Simulation summary

We ran DFT-PBEsol on ordered MgS₀.₅Te₀.₅ (R3m) and found that its calculated smallest direct gap is 1.383 eV.
We ran hybrid DFT (HSE06) on TaAs (I41md) and found that its volume is 17 Å³ per atom.
When GaB₃N₄ (Pm) is calculated with DFT (r2SCAN), the density is 4.217 g/cm³, the mean distance to the nearest neighbour is 1.540 Å, the lattice constant a is 4.526 Å, the lattice constant b is 2.620 Å, the lattice constant c is 5.316 Å and the β of the conventional cell is 98.76 °.
When Ba₂ScAuO₆ (Fm-3m) is calculated with DFT (r2SCAN) (remark: without LO-TO splitting), the highest zone-center phonon frequency is 716 cm⁻¹.
We ran DFT (LDA) on B2 rhodium aluminide and found that its volume is 13 Å³ per atom.
We ran HSE12s on Ca₂Ag₃ (Immm) (same cell size and shape as Ca₂Pd₃) and found that its calculated band gap is 0.0 eV.
When Au3InSb2 (I4/mmm) is calculated with vdW-DF3-opt2, the density of states within about 0.2 eV of the Fermi level is 0.420 states/eV per atom.
When CuHg₂GaSe₄ (I-4) is calculated with hybrid DFT (HSE06), the calculated band gap is 0.5 eV.
We ran DFT-PBEsol on magnesium metavanadate (MgV₂O₆) (C2/m) (biaxial ε∥ = +0.8%, (001) plane) (remark: doubtful: this method may have relaxed the cell to another structure than the given one) and found that its lowest optical phonon at the zone centre (negative if imaginary) is 83.72 cm⁻¹ and its mean electronic relative permittivity is 4.074.
We ran SCAN on BaMoSe₄ (I4₁/a) and found that its calculated smallest direct gap is 0.867 eV.
When ordered W₀.₅Mo₀.₅N (P3m1) is calculated with DFT-PBEsol, the elastic Debye temperature is 393.3 K.
We ran HISS on GaIn4P2As3 (Imm2) and found that its calculated band gap is 1.3 eV.